DFT results

pre-reaction complex of the gas-phase ligand exchange RhHF<sub>5</sub> + AlH<sub>3</sub> → RhH<sub>2</sub>F<sub>4</sub> + AlH<sub>2</sub>F, quartet; ωB97X-D3(BJ); Rh-F bond length (bond that breaks during the reaction) 2.21 Å; Mayer bond order of the Rh–F bond broken in the reaction 0.25; Al-H bond length (bond that breaks during the reaction) 1.67 Å; Mayer bond order of the Al–H bond broken in the reaction 0.70; r(Rh–H) for the bond made in the reaction 3.96 Å; Mayer bond order (MBO) of the Rh–H bond created during the reaction 0.00